formula	system	method	remark	result
aqueous half-reaction [Cu(C3H4N2)(H2O)5]²⁺ + e⁻ ⇌ [Cu(C3H4N2)(H2O)3]⁺ + 2 H2O	ligand, in any protonation state: pyrazole	ωB97M-V/C-PCM//B3LYP-D4 with no outer waters and a literature proton hydration energy	the same calculation in ωB97M-V/SMD missed its lab check	standard reduction potential vs. SHE 0.90 V
HF adsorbed on the clean W(110) surface	adsorbed without dissociation, 0.88/nm²	r2SCAN+rVV10 in VASP	this method missed its lab check; at best metastable, as a reacted form is lower in r2SCAN+rVV10	adsorption energy, defined as E(adsorbate/surface) − E(surface) − E(free adsorbate) -0.42 eV